Task: estimate the PET-OMAD-S (machine-learned potential) result for a neutral Te vacancy in NbWS3Te (P3m1) (under +0.8% of biaxial strain in the (0001) plane (on the ordered crystal's own axes), 24-atom cell, from the pure elements) (remark: doubtful: it includes the strain energy of another functional's geometry).
Answer: formation enthalpy 2.41 eV

Q: What does PET-OMat-S (machine-learned potential) give for a manganese disulfide(001) slab (Fd$\bar{3}$m) (4.7 Å film)?
A: The surface energy is 0.46 J m⁻².

Q: What does PBEsol+D3(BJ) give for a neutral Si vacancy in SnGeSi2O8 (Cmmm) (24-atom cell, from the pure elements) (remark: doubtful: it includes the strain energy of another functional's geometry)?
A: The formation enthalpy is 13.81 eV.

Task: estimate the GGA-PBE result for Ta$_{3}$Nb$_{2}$VAsP$_{5}$ (Cm) (remark: doubtful: it includes the strain energy of another functional's geometry).
Answer: formation energy from the elements -0.88 eV/atom

Q: What does MACE-MPA-0+D3(BJ) (machine-learned potential) give for a 2D sheet of BiSbSeTe$_{2}$ (C2/m) (2 layers)?
A: The cleaving energy is 0.43 J m⁻².

Q: What does GGA-PBE give for InGaO$_{3}$ (R3c)?
A: The electron effective mass is 0.17 m0.

Q: What does optB88-vdW give for WMoTe$_{4}$ (P$\bar{6}$m2)?
A: The compression modulus is 37 GPa.

Measurements on CdS (F-43m) find a = 5.82 Å (cubic, X-ray diffraction).
Q: What does GGA-PBEsol give for cubic cadmium sulfide (F$\bar{4}$3m)?
A: The lattice parameter a is 5.817 Å.

Task: estimate the GGA-PBEsol result for SnPbSi$_{4}$C$_{3}$Ge$_{3}$ (Cm).
Answer: V/N 16.8 Å³ per atom

Q: What does r²SCAN give for InAlO$_{3}$ (R3)?
A: The V/N is 10.8 Å³ per atom.

Q: What does LDA give for PbGeSe2 (P21/m)?
A: The calculated band-gap energy is 0.29 eV.

Task: estimate the r²SCAN+rVV10 result for TaSnS$_{3}$Se (Pm).
Answer: near-Fermi-level density of states (DOS, window half-width ≈ 0.4 eV) 0.309 states/eV per atom

Task: estimate the MACE-MPA-0 (machine-learned potential) result for GeO2 (P43212).
Answer: highest Γ-point phonon frequency of the simulation cell 864.2 cm^-1

Task: estimate the RPBE result for Bi$_{2}$InGaO$_{6}$ (R3).
Answer: calculated band-gap energy 1.82 eV

Q: What does GGA-PBEsol give for TaW (Pm$\bar{3}$m)?
A: The near-Fermi-level density of states (DOS, window half-width ≈ 0.4 eV) is 0.718 states/eV per atom.

Q: What does GGA-PBE give for Na2In3Pb3 (Pmmm)?
A: The lattice parameter a is 4.880 Å, the cell parameter along the b axis is 4.901 Å, the lattice parameter c is 9.506 Å, the mass per unit volume is 7.392 g/cc, the average nearest-neighbour interatomic distance is 3.397 Å and the mean Pb–neighbor distance (12 nearest neighbors) is 3.430 Å.